First-principles data

Calculations on Os on Al's site in Mo3Al [Pm-3n] with DFT-r2SCAN (remark: not checked against measurements) yield a solution energy of Os relative to bulk Os and bulk Al of 1.65 eV.
With optB86b-vdW on r²SCAN geometries, we obtain for Nb on Al's site in Ti2AlN [P63/mmc] (remark: not checked against measurements) a solution energy of Nb relative to bulk Nb and bulk Al of 1.28 eV.
Calculations on an extra K atom in amorphous Ru50Ti50 (relaxed from the largest voids, mean over sites) with PBEsol on r²SCAN geometries (remark: not checked against measurements; a learned potential made the glass; the glass settled further at some sites) yield an E_sol (ref. bulk K) of 4.10 eV and an E_sol at the TS of the minimum-barrier hop (vs. bulk K) of 5.14 eV.
With RPBE on r²SCAN geometries, we obtain for interstitial Pt in IrSi [Pnma] (remark: not checked against measurements; it pushes an atom of Ir off its site) a solution energy of Pt relative to bulk Pt of 1.57 eV.
Calculations on Os at the Si position (OsSi) in NbSi2 (niobium disilicide) [P6222] with PBEsol on r²SCAN geometries (remark: not checked against measurements) yield a solution energy of Os relative to bulk Os and bulk Si of 2.48 eV.
With DFT-r2SCAN, we obtain for interstitial Ni in amorphous Al2SiO5 (total charge +2, EF halfway between the band edges, sample mean over cells with the metal at each cell's lowest-energy site) (remark: not checked against measurements; a learned potential made the glass) an E_sol (ref. bulk Ni) of 1.86 eV and an incorporation energy relative to an isolated Ni atom of -2.73 eV.
Calculations on N trapped at a vacancy of Al in intermetallic Ni2Al3 [P-3m1] (lowest of the inequivalent Al sites, N coordinated by 4 Al, one Ni atom relocated from its own site to an Al site, vacancy formation included, N from N2 gas, removed Al referenced to the pure element) with r²SCAN+rVV10 on rescaled r²SCAN geometries (remark: not checked against measurements) yield an E_sol (no ZPE) of 2.89 eV and an E_sol incl. r2SCAN ZPE of 2.91 eV.
With r²SCAN+rVV10 on rescaled r²SCAN geometries, we obtain for Cl trapped at a vacancy of Nb in NbB2 (niobium diboride) [P6/mmm] (Cl adjacent to 10 B and 2 Nb, including the cost of creating the vacancy, HCl as Cl source with H2 as by-product, elemental reservoir for the removed Nb) (remark: not checked against measurements; the real crystal is probably full of vacancies, unlike this ideal one) an E_sol (no ZPE) of 8.41 eV and an E_sol incl. r2SCAN ZPE of 8.41 eV.
With RPBE on rescaled r²SCAN geometries, we obtain for O trapped at a vacancy of C in VC (vanadium(IV) carbide) [Fm-3m] (vacancy creation plus O insertion beside 6 V, H2O dissociating to supply O and give off H2, removed C at the pure element's chemical potential) (remark: not checked against measurements; run without spin, though r2SCAN would give the crystal moments) an E_sol (no ZPE) of -0.40 eV and an E_sol incl. r2SCAN ZPE of -0.63 eV.
Calculations on one N2 molecule in amorphous phase of Nb2O5 (min.-energy site, 1 cell, d(center–nearest atom) = 2.73 Å in pristine glass, min. contact d(N···O) = 2.66 Å) with rev-vdW-DF2 on r²SCAN+rVV10 geometries (remark: not checked against measurements; a learned potential made the glass) yield a ΔE_sol (free gas → dissolved state, negative if exothermic) of 0.20 eV.
Calculations on La at the Nb position (LaNb) in NbAl3 (niobium trialuminide) [I4/mmm] with DFT-r2SCAN (remark: not checked against measurements) yield a solution energy of La relative to bulk La and bulk Nb of 3.27 eV.
With DD-PBE0 on r²SCAN geometries, we obtain for interstitial Ru in amorphous TiSi2O6 (total charge +1, EF halfway between the band edges, sample mean over cells with the metal at each cell's lowest-energy site) (remark: not checked against measurements; a learned potential made the glass; charge or spin leaves the guest in some cells) an incorporation energy relative to an isolated Ru atom of -3.38 eV.
With PBEsol on r²SCAN geometries, we obtain for the Au interstitial (Au_i) in niobium nitride Nb4N3 [I4/mmm] (remark: not checked against measurements) a solution energy of Au relative to bulk Au of 5.06 eV.
Calculations on the C interstitial (C_i) in TaN (tantalum(III) nitride) [P-62m] (most stable site, C takes a site of N and pushes that atom out, C next to 5 Ta, host N displaced off the lattice sites, C taken from diamond) with DFT-r2SCAN (remark: not checked against measurements; the lowest interstitial has a host atom off its site, which may take a high barrier to reach; in the undisturbed crystal it would dissolve less, bind to vacancies much more strongly and perhaps move faster) yield an E_sol (no ZPE) of 1.97 eV.
Calculations on interstitial Zn in amorphous Ru50Zr50 (geometry-optimized from the largest cavities, site average) with DFT-r2SCAN (remark: not checked against measurements; a learned potential made the glass) yield an E_sol (ref. bulk Zn) of -0.10 eV and an E_sol at the TS of the minimum-barrier hop (vs. bulk Zn) of 0.72 eV.
Calculations on the Ta interstitial (Ta_i) in Pd2Si (dipalladium silicide) [P-62m] with DFT-r2SCAN (remark: not checked against measurements) yield a solution energy of Ta relative to bulk Ta of 1.41 eV.
Calculations on In at the Zr position (InZr) in ZrB2 (zirconium boride) [P6/mmm] (chemical potentials bounded by the elemental phases or spontaneous vacancy formation, competing compounds not considered) with PBEsol on r²SCAN geometries (remark: not checked against measurements; may not be converged with the cell's size) yield a solution energy of In under Zr-rich conditions, relative to bulk In of 5.72 eV and a solution energy of In under B-rich conditions, relative to bulk In of 2.48 eV.
With optB86b-vdW on r²SCAN geometries, we obtain for Pd at the Ti position (PdTi) in titanium aluminum nitride TiAlN2 [I41/amd] (ordered alloy) (remark: not checked against measurements) a solution energy of Pd relative to bulk Pd and bulk Ti of 6.09 eV.
Calculations on S trapped at a vacancy of Al in RhAl (rhodium aluminide) [Pm-3m] (S adjacent to 8 Rh and 5 Al, including the cost of creating the vacancy, H2S as S source with H2 as by-product, elemental reservoir for the removed Al) with RPBE on rescaled r²SCAN geometries (remark: not checked against measurements) yield an E_sol (no ZPE) of 4.13 eV and an E_sol incl. r2SCAN ZPE of 4.04 eV.
Calculations on one Ne atom in amorphous phase of Sc2O3 (min.-energy site, 1 cell, d(center–nearest atom) = 2.47 Å in pristine glass, min. contact d(Ne···O) = 2.54 Å) with rev-vdW-DF2 on r²SCAN+rVV10 geometries (remark: not checked against measurements; a learned potential made the glass) yield a ΔE_sol (free gas → dissolved state, negative if exothermic) of 0.53 eV.
With RPBE on rescaled r²SCAN geometries, we obtain for the N interstitial (N_i) in CoSi (cobalt monosilicide) [P213] (most stable position, N coordination: 2 Si + 3 Co, N precursor: NH3, by-product: H2) (remark: not checked against measurements) an E_sol (no ZPE) of 3.92 eV and an E_sol incl. r2SCAN ZPE of 3.54 eV.
Calculations on Hf on Os's site in OsAl [Pm-3m] with DFT-r2SCAN (remark: not checked against measurements) yield a solution energy of Hf relative to bulk Hf and bulk Os of 0.07 eV.
With DD-PBE0 on r²SCAN geometries, we obtain for a single Rh interstitial in borosilicate glass containing four B per 15 Si atoms (total charge +1, EF halfway between the band edges, sample mean over cells with the metal at each cell's lowest-energy site) (remark: not checked against measurements; the glass is a bond-switching model) an incorporation energy relative to an isolated Rh atom of -1.90 eV.
With DFT-r2SCAN, we obtain for Ge on N's site in Ta2N [P-31m] (the lowest of the inequivalent sites) (remark: not checked against measurements) a solution energy of Ge relative to bulk Ge and N2 of 6.13 eV.